{"formula": "Zr5Mn4Pd", "sg": "P4/mmm", "xc": "r2SCAN", "volume [A^3/atom]": 18.9}
{"formula": "CaPaTaS₆", "sg": "P-31c, trigonal", "xc": "r2SCAN+rVV10", "volume [A^3/atom]": 24.6}
{"formula": "GdMg₂Ni₉", "sg": "R-3m, rhombohedral", "xc": "r2SCAN", "volume [A^3/atom]": 13.1}
{"formula": "RbKGeI₄", "sg": "I4mm, tetragonal", "xc": "r2SCAN+rVV10", "volume [A^3/atom]": 42.8}
{"formula": "Zr₄PdCu₃", "sg": "Pmm2, orthorhombic", "xc": "r2SCAN", "volume [A^3/atom]": 17.9}
{"formula": "RbNb₃O₈", "sg": "Pmmn, orthorhombic", "xc": "r2SCAN", "volume [A^3/atom]": 16.2}
{"formula": "K₂BrF₈", "sg": "C2/m, monoclinic", "xc": "r2SCAN", "volume [A^3/atom]": 18.0}
{"formula": "germanium arsenide", "sg": "R-3m, rhombohedral", "xc": "r2SCAN+rVV10", "volume [A^3/atom]": 24.1}
{"formula": "NbRhPd₂", "sg": "P4/mmm, tetragonal", "xc": "r2SCAN", "volume [A^3/atom]": 15.0}
{"formula": "Sr₂GaAsSe₅", "sg": "Cmc2₁, orthorhombic", "xc": "r2SCAN+rVV10", "volume [A^3/atom]": 25.6}
{"formula": "Cu₂AgGa", "sg": "Pmmn, orthorhombic", "xc": "r2SCAN", "volume [A^3/atom]": 13.8}
{"formula": "LaSc₂Pd₄Al", "sg": "R-3m, rhombohedral", "xc": "r2SCAN", "volume [A^3/atom]": 19.4}
{"formula": "Cs₂NpF₆", "sg": "P-3m1, trigonal", "xc": "r2SCAN+U", "volume [A^3/atom]": 20.9}
{"formula": "Na₃Sr₃SbP₂", "sg": "P-62m, hexagonal", "xc": "r2SCAN+rVV10", "volume [A^3/atom]": 26.9}
{"formula": "Ti₂Pt₃Zn", "sg": "C2/m, monoclinic", "xc": "r2SCAN", "volume [A^3/atom]": 14.9}
{"formula": "V₂W", "sg": "Fd-3m, cubic", "xc": "r2SCAN", "volume [A^3/atom]": 14.1}